1. CrNbO₅ (space group P4/nmm, no. 129): r2SCAN+U+rVV10 maximum on-site magnetic moment 0.84 μ_B, saturation magnetization 0.13 T, absolute spin polarisation at the Fermi level 100 %, ferromagnetic stabilization energy relative to the lowest competing magnetic order 10 meV per magnetic atom
2. NiFeCrO₄ (space group Imma, no. 74): r2SCANh band gap calculated with the r2SCANh hybrid functional 2.51 eV, E_g,dir − E_g (r2SCANh) 0.09 eV